First-principles data

Crystal & Case & Method & Remark & Result \\
\hline
cyclo[CH(SiI₂)CHCHCHCH]* dissociating to (Cp)* + SiI₂* on the silicon/titanium-terminated C54-TiSi₂(131) surface (axes a < b < c) & - & optB88-vdW//rev-vdW-DF2 & not checked against measurements & reaction energy (each species adsorbed separately) -0.78 eV \\
CH₃CH(CH₃)OH* → CH₃CH(CH₂)OH* + H* on Ru(0001) precovered with 5.9 Cl/nm² & cell cross-section 1.02 nm^2 & harmonic transition-state theory on RPBE//rev-vdW-DF2 & any barrier to entering the layer is left out; may be too fast, as any rise to the separated fragments isn't counted & log10 of the reaction probability per collision from the gas (300 °C, if the layer doesn't block it) -14.3 \\
interstitial hydrogen in amorphous indium gallium tin oxide (In:Ga:Sn = 4:1:1) & structure 5, 155 atoms per cell & r²SCAN + transition-state theory & a learned potential made the glass; not checked against measurements & ratio of the proton's diffusivity to the deuteron's (at 100 °C) 3.4; ratio of the proton's diffusivity to the deuteron's (at 200 °C) 2.3; ratio of the proton's diffusivity to the deuteron's (at 300 °C) 1.9; ratio of the proton's diffusivity to the deuteron's (at 400 °C) 1.7 \\
amorphous In-Ga-Zn oxide (In:Ga:Zn = 3:1:2) & Zn atom (bonded to 4 O; 3.99 Å from the defect) at interstitial H (charge -1; as a hydroxyl; nearest metals Ga at 2.3 Å, Zn at 2.6 Å, In at 2.7 Å, Ga at 2.8 Å and In at 2.8 Å) & HSE06 on r²SCAN geometries & such values missed their lab check; a learned potential made the glass; it may ionize in a larger cell; metals trap two of the electrons, and in HSE06 such forms are almost never as stable as charge +1 & quadrupole coupling C_Q of ⁶⁷Zn 14.0 MHz \\